At the hybrid DFT (HSE06) level, a Cd_Ga center in vanadium gallium carbide (V4GaC2) [No. 63] (1 in 6) shows a DOS within ~0.4 eV of EF of 0.420 states/eV per atom.
At the r2SCAN+SOC level, a neutral H_i center in hafnium platinum antimonide (Hf10PtSb5) [No. 5] (32-atom cell, from the pure elements) (remark: doubtful: it includes the strain energy of another functional's geometry) shows an energy of formation of -0.71 eV.
According to HISS, intermetallic MnCo4In3 [No. 12] has a computed bandgap energy of 0.00 eV.
At the PBEsol+DMFT level, intermetallic Sc4FeIn3 [No. 123] shows a largest long-lived d-shell local moment in the paramagnetic state of 0.629 Bohr magnetons, a largest instantaneous d-electron local moment of 1.813 Bohr magnetons and a m*/m_band of 1.273.
According to r2SCAN+SOC, Ag4Au4Al [Cm] has a DOS within ~0.4 eV of EF of 0.283 states/eV per atom and an E_mix (ref. Ag8Al and Au8Al, both I4/mmm) of -59.03 meV per atom.
When NbSi2 (P6222) is measured, the work function is 4.18 eV (298 K). According to DFT-PBEsol, the hexagonal niobium disilicide(0001) surface (11.0 Å film) has a work function of 4.13 eV.
At the MACE-MPA-0 (machine-learned potential) level, Al2Se2Te [Immm] shows a VRH shear modulus G of 25.06 GPa, a Young's modulus (Voigt–Reuss–Hill average) of 63.27 GPa, a νH of 0.263, a vL (polycrystal) of 4.081 km s⁻¹, a polycrystalline transverse sound velocity of 2.316 km s⁻¹ and a θD^el of 265.3 K.
At the r2SCAN+SOC level, a neutral Hf vacancy (site 4 of 4) in Hf4CN3 [C2/m] (48-atom cell) shows a DOS within ~0.4 eV of EF of 0.225 states/eV per atom.
At the optPBE-vdW level, the intermetallic Pt4CuGa(100) surface [No. 12] (5.5 Å film) shows a work function of 5.76 eV.
According to DFT-PBEsol, a (100)-oriented surface of calcium ruthenium phosphide (CaRuP) [No. 129] (12.1 Å film) has a work function of 3.21 eV.
According to hybrid DFT (HSE06), intermetallic TaV3Co2 [No. 42] has an average volume per atom of 13.0 Å3/atom.
At the PBEsol+D3(BJ) level, S substituting for P (site 3 of 3) in In7P6As [Imm2] (1 in 12) (remark: doubtful: it includes the strain energy of another functional's geometry) shows a substitution energy E_sub of -0.22 eV.
At the hybrid DFT (HSE06) level, an I_Se center (site 1 of 7) in a sheet of Ga6 In2 S1 Se7 (1 in 14) (remark: doubtful) shows a work function of 4.36 eV.
At the HSEsol level, the intermetallic Ca4RhAg3(10-10) surface [No. 166] (5.8 Å film) (remark: doubtful: it includes the strain energy of another functional's geometry) shows a specific surface energy of 0.73 J m⁻².
At the DFT (LDA) level, the (010) surface of ZrGeO4 [P21/c] (4.7 Å film) shows an ionization potential of 7.83 eV.
At the MS-PBEl level, barium niobium oxide (Ba2Nb5O9) [No. 123] shows a DOS within ~0.4 eV of EF of 0.175 states/eV per atom.